| crystal | symmetry | method | result |
|---|---|---|---|
| Al2IrO6 | P42/mnm | HSE06 | N_v at 300 K 1.4e+20 cm^-3 |
| PbVF6 | P-1 | r²SCAN+U | N_v at 300 K 1.3e+20 cm^-3; energy separation to the next valence band of the same spin 1.99 eV; energy separation between the spin-up and spin-down valence-band maxima 1.72 eV |
| double perovskite Ca2FeOsO6 | P21/c | r²SCAN+U | N_v at 300 K 3.1e+20 cm^-3; energy separation to the next valence band of the same spin 0.00 eV; energy separation between the spin-up and spin-down valence-band maxima 1.26 eV |
| La2UPuN6 | P21/c | r2SCAN | N_v at 300 K 1.9e+20 cm^-3; energy separation to the next valence band of the same spin 0.00 eV; energy separation between the spin-up and spin-down valence-band maxima 0.19 eV |
| RaU(PO4)2 | C2/c | r²SCAN+U | N_v at 300 K 6.8e+20 cm^-3; energy separation to the next valence band of the same spin 0.00 eV; energy separation between the spin-up and spin-down valence-band maxima 1.62 eV |
| Fe2VO4 | C2/m | r²SCAN+U | N_v at 300 K 1.4e+20 cm^-3; energy separation to the next valence band of the same spin 0.09 eV; energy separation between the spin-up and spin-down valence-band maxima 0.31 eV |
| TlRhVCl6 | P312 | r²SCAN+U+rVV10 | N_v at 300 K 2.6e+20 cm^-3; energy separation to the next valence band of the same spin 0.01 eV; energy separation between the spin-up and spin-down valence-band maxima 1.13 eV |
| Mn3O4F2 | P21/c | r²SCAN+U | N_v at 300 K 1.5e+20 cm^-3; energy separation to the next valence band of the same spin 0.00 eV; energy separation between the spin-up and spin-down valence-band maxima 0.98 eV |